We ran DFT-r2SCAN on Hg5Mn2 (1 0 0) in No. 127 (4.9 Å thick film) (remark: doubtful) and found that its spin polarisation near the Fermi level is -35.94 %.

We ran AM05 on alpha-PbO2-type MgF2 and found that its calculated widest gap near the Fermi level is 7.288 eV and its calculated gap between filled and empty levels is 7.288 eV. As measured, MgF2 (P42/mnm) has an optical gap of 11.8 eV (single crystal).

When a neutral zinc monovacancy in ZnPd6Mo in No. 123 (32-atom cell, chemical potentials of the pure elements) is calculated with DFT-PBEsol, the defect formation energy is 2.47 eV.

When a neutral rhodium monovacancy (site 1 of 3) in InRh4Sr2As3 in No. 115 (30 atoms per supercell) is calculated with optB86b-vdW, the density of states within about 0.4 eV of the Fermi level is 0.583 states/eV per atom.

We ran DFT-PBEsol on a film with its surfaces parallel to the (110) planes of Pt4MoW (approximately 8 Å thick, with V on the outermost Mo sites) and found that its density of states within about 0.2 eV of the Fermi level is 0.974 states/eV per atom.

When Al3In3Y2N8 in No. 81 is calculated with DFT-HSE06, the calculated widest gap near the Fermi level is 2.215 eV and the calculated gap between filled and empty levels is 2.215 eV.

We ran PET-OMat-S (machine-learned potential) on Co3Ir4Ru (1 1 0) in No. 123 (7.5 Å thick film) and found that its surface energy is 2.78 J/m2.

When Ni3Co6MoTi2 in No. 160 is calculated with DFT-PBEsol, the density of states within about 0.4 eV of the Fermi level is 0.978 states/eV per atom.

When NiRhP (1 0 0) in No. 129 (8.7 Å thick film) is calculated with HISS, the work function is 5.15 eV.

We ran rVV10 on Bi2Sb4SeTe8 in No. 8 and found that its energy of formation is -0.17 eV/atom.

When GaAlN2 (11-20) in No. 156 (6.3 Å thick film) is calculated with DFT-r2SCAN, the electron affinity is 3.37 eV.

We ran DFT-PBEsol on the (010) surface of Zr2VN3 in Immm (6.7 Å film) and found that its mean distance to the nearest neighbour is 2.124 Å, its distance between the film's outermost nuclei is 4.614 Å and its shortest distance between two atoms is 1.925 Å.

We ran DFT-HSE06 on a neutral Ir vacancy in YIrInGa4 in P4/mmm (28-atom cell) and found that its density of states within about 0.4 eV of the Fermi level is 0.280 states/eV per atom.

When In4Al3As2Sb5 in Cm is calculated with DFT-HSE06, the calculated gap between filled and empty levels is 0.065 eV.

When GaZn2Hf2 in No. 127 is calculated with DFT-r2SCAN, the lattice constant a is 6.441 Å, the lattice constant c is 4.151 Å, the density is 10.75 g/cm³, the mean distance to the nearest neighbour is 2.569 Å and the shortest distance between two atoms is 2.404 Å.

We ran DFT-PBEsol on the (100) surface of ErNi2Ge2 in I4/mmm (4.0 Å film) and found that its mean distance to the nearest neighbour is 2.383 Å, its distance between the film's outermost nuclei is 2.631 Å and its shortest distance between two atoms is 2.305 Å.